Calculated properties

At the r2SCAN+rVV10 level, La4C2S [C2/m] shows a resistivity times mean free path along worst axis of 101 ×10⁻¹⁶ Ω m². According to r2SCAN+SOC, CuPd2Ni2 [Cmmm, no. 65] has an orbital moments (spins along a, Pd) of 0.021 μB. According to r2SCAN, SrFe2In3 [Cmcm] has a mean Bader basin volume (Sr) of 22.0 Å³, a mean Bader basin volume (Fe) of 17.4 Å³ and a mean Bader basin volume (In) of 26.7 Å³. At the r2SCAN level, SrAl2O(BO3)2 [R-3c] (at 300 K) shows a four phonon percent of heat carrying phonons scattering of 12 and a tunnelling percent of conductivity of 17. According to r2SCAN+rVV10 with HSE06 band edges, the PbF2(111) [Fm-3m]/BaBr2(001) [Pnma] heterojunction (remark: this method missed its lab check) has a conduction offset (film less substrate) of -0.67 eV. According to r2SCAN+rVV10, AuS2Cl2 [P-1, no. 2] has a field gradient Vzz (Au) of -12.6 ×10²¹ V/m², a field gradient's asymmetry (Au) of 0.68, a quadrupole coupling size (Au) of 167 MHz and a highest NQR line (Au) of 89.8 MHz. According to r2SCAN, Ag3Pt [R-3m, no. 166] has a field gradient Vzz (Pt) of 0.76 ×10²¹ V/m² and a field gradient's asymmetry (Pt) of 0.00. At the r2SCAN+rVV10 level, OsAg2Br6 [R-3, no. 148] shows a field gradient Vzz (Os) of 30.3 ×10²¹ V/m², a field gradient's asymmetry (Os) of 0.46, a quadrupole coupling size (Os) of 631 MHz and a highest NQR line (Os) of 327 MHz.